DFT results

With RPA+rSE@PBEsol//r2SCAN+rVV10, we obtain for AlMe2Cl adsorbed on hydroxylated bixbyite Y2O3(111), with 3.1 bridging OH per nm² (intact molecule, surface coverage 0.52 nm^-2) (remark: not checked against measurements; counts from the monomer, though the vapour can be largely dimers) an adsorption energy, negative when adsorption is favourable of -3.22 eV.

Calculations on Sn substitutional at the S site of freestanding single-layer 2H-MoS2 with r2SCAN+rVV10 (remark: such values missed their lab check) yield a double donor level (+2/+1) above Ev of -0.70 eV, a double donor level (+2/+1) below Ec of 2.46 eV, a defect level ε(+2/+1) with respect to the vacuum level of -6.86 eV, a donor level (+1/0) above Ev of 0.17 eV, a donor level (+1/0) below Ec of 1.60 eV and a defect level ε(+1/0) with respect to the vacuum level of -5.99 eV.

Calculations on Rh on a lattice site (Rh_{W}) in bcc W with DFT-PBEsol (remark: a doubtful electronic state; this method missed its lab check) yield a defect relaxation volume of -1.6 Å³, a rate of change of formation energy with (110) in-plane biaxial tensile strain of 38 meV/% and a ∂E_form/∂ε for [100] uniaxial loading with free lateral relaxation, tensile strain positive of 14 meV/%.

With PW6B95-D3(BJ)//ωB97X-D3(BJ), we obtain for the gas-phase ligand exchange Ir(EtCp)(chd) + AlCl3 → Ir(chd)Cl + Al(EtCp)Cl2 (chd: 1,3-cyclohexadiene) (remark: not checked against measurements) a TS enthalpy at 298 K relative to separated reactants (singlet pathway, step 1 of 2) of -4.6 kJ mol⁻¹.

With harmonic transition-state theory on r2SCAN+rVV10//rev-vdW-DF2, we obtain for C2H6* → C2H5* + H* on Al/Ni-terminated NiAl(110) (remark: the same calculation in rev-vdW-DF2 missed its lab check on barriers) a decadic logarithm of the forward rate coefficient in s⁻¹ at 200 °C of -0.4, a decadic logarithm of the forward rate coefficient in s⁻¹ at 300 °C of 1.7, a decadic logarithm of the forward rate coefficient in s⁻¹ at 400 °C of 3.1, a log10(k_rev/s⁻¹) at 300 °C, per site at unit coverages of 7.5 and a log₁₀ of the surface reaction probability per collision from the gas phase at 300 °C of -10.5.

Calculations on the reaction N-H* + Hf(NMe2)4 → N-Hf(NMe2)3* + HNMe2 (Hf(NMe2)4 = tetrakis(dimethylamido)hafnium) on amorphous Si3N4 with surface densities of 4.3 NH2 and 4.3 NH per nm² (in-plane cell area 1.16 nm²) with r2SCAN+rVV10 (remark: this method missed its lab check on barriers; crowded by its periodic images; its edge-sharing tetrahedra may be unusually reactive; one patch of a glass that a learned potential made; the adsorbed molecule has a nearly broken bond; the slab has a lower form) yield an activation barrier relative to the adsorbed state of 0.34 eV.

With r2SCAN ΔSCF on r2SCAN+rVV10 geometries, we obtain for an O atom (in C2H3O2; bonded to C, and to Mg of the surface; accepting an H bond from O; one of 2 alike) of reacted acetic acid (split into C2H3O2 (on Mg) and H (on O)) on bare MgO(100) (coverage 0.71 per nm²) (remark: not checked against measurements; other products may be lower) an O 1s binding energy shift relative to O bonded to C in gas-phase AcOH of -2.14 eV, an initial-state O 1s chemical shift referenced to C-bonded O in the free AcOH molecule of -0.82 eV and a final-state contribution to the O 1s core-level shift relative to O bonded to C in gas-phase AcOH of -1.32 eV.

Calculations on [BF2(OH)(H2O)] dissolved in water (singlet with a tetrahedral ligand arrangement) with B3LYP-D4/C-PCM with no outer waters yield a d(B–F) of 1.396 angstrom, a B–O(hydroxo) bond length of 1.402 angstrom and a boron–water bond length of 1.621 angstrom.

Calculations on aqueous [Cr(NH3)(OH)(H2O)4]²⁺ (octahedral, quartet) with B3LYP-D4/C-PCM with no outer waters yield a highest harmonic vibrational frequency of 3804 cm-1.

Calculations on the aqueous cleavage of the Si-O bond of Si-OH at a corner of the cube Si8O12, whose other corners bear H (a cluster model of SiO2) by HF2⁻ (3 additional explicit water molecules, 1 M etchant, associative mechanism) with PBE0-D3(BJ)/SMD//B3LYP-D4 (remark: this method missed its lab check; in ωB97M-V/SMD it lies below a neighboring minimum, so is no barrier from that side) yield a Gibbs free energy of the first transition state (Si-F bond formation and H transfer) relative to the separated reactants at 25 °C of 22.8 kJ mol⁻¹.

With PBEsol + Boltzmann transport, we obtain for LuNi4B [P6/mmm] (remark: the same calculation in r2SCAN missed its lab check) an a-axis phonon-limited resistivity at 373 K of 34.3 μΩ cm, a ρc(373 K), phonon-limited of 12.9 μΩ cm and an average electrical resistivity over crystal directions at 373 K, phonon scattering only of 22.1 μΩ cm.

With optB88-vdW, we obtain for RuO4 adsorbed on bare C54-TiSi2(001) (coverage 0.64 per nm², intact) (remark: partly dissociated, with a bond stretched by over 18%; the thin slab distorts; the surface is metastable, as it has a lower form; at best metastable, as a reacted form is lower in r2SCAN+rVV10; a bond of the surface opens) a shortest O-Ti bond length between adsorbate and surface of 1.75 angstrom.